{"compound": "Mg2Pt9Sc", "space_group": "No. 123", "method": "r2SCAN", "mean Bader basin volume (Sc) [Å³]": 9.0, "mean Bader basin volume (Mg) [Å³]": 4.9, "mean Bader basin volume (Pt) [Å³]": 18.4}